Within DFT-r2SCAN, tetragonal Al3Ag2Ta (P4mm) (remark: without LO-TO splitting) is found to have a highest zone-center phonon frequency of 300 cm⁻¹. triclinic GaScAg2SSe3 (P1) was studied in DFT-PBEsol (remark: doubtful), where its mean electron effective mass equals 0.31 electron masses. InSbS3 (C2/m) was studied in HSE06+D3(BJ), where its lowest optical phonon at the zone centre (negative if imaginary) equals -27.57 cm⁻¹. Within r2SCAN+SOC, SiGe4C (P3m1) (+1.5% uniaxial strain along [1-100]) is found to have a volume of 18.9 Å³ per atom. Within LC-ωPBE, tetragonal HgMgLi2Sb2 (P-4m2) is found to have a calculated band gap of 4.72 eV. Within r2SCAN+SOC, monoclinic MoW2Al3 (P2/m) is found to have a volume of 15.4 Å³ per atom. corundum V2O3 (R-3c) (+2% biaxial strain in the (11-20) plane) was studied in DFT-r2SCAN, where its density of states within about 0.2 eV of the Fermi level equals 0.427 states/eV per atom, its spin polarisation near the Fermi level equals 100 % and its largest spin moment on one atom equals 1.651 μB. Experimentally, unstrained V2O3 (R-3c) has an ordered moment of 1.2 μB (for V). InGaAs2 (Pmm2) was studied in DFT-PBEsol, where its lowest optical phonon at the zone centre (negative if imaginary) equals 28.44 cm⁻¹.